First-principles data

With r2SCAN, we obtain for BaCaGe in P4/nmm, No. 129 (temperature: 300, doping: 20) a two-signed thermoelectric power at T = 300 K of -8 μV K⁻¹.